DFT results

1. HfO2(001) (monoclinic, hydroxylated, bridging OH at 7.6 nm⁻²), surface Hf atom (bonded to 6 O, and to O of the adsorbate; 1.0 Å below the adsorbate-free surface's top heavy atom) beside reacted acetylacetone (enol) (split into C5H7O2 (on Hf) and H (on O)), at a coverage of 0.95/nm²: PBEsol ΔSCF on r²SCAN+rVV10 geometries (remark: its lab check passed, but had no case like this; its calibration, in a metal, may not carry over; other products may be lower; less sure for a transition metal in a compound) Hf 4f7/2 binding energy (referenced to the vacuum level of the adsorbate-free surface, calibrated to one measured line) 21.29 eV